First-principles data

Ca2CmO4 (Pbam) | DFT-HSE06 | computed minimum direct band gap 1.90 eV | computed band gap in the presence of spin-orbit coupling 1.88 eV
Cs3NdPm2Te6 (C2/m) | DFT-HSE06 (remark: 4f levels left out) | computed minimum direct band gap 2.43 eV | computed band gap in the presence of spin-orbit coupling 1.58 eV | computed SOC-corrected minimum direct gap 2.30 eV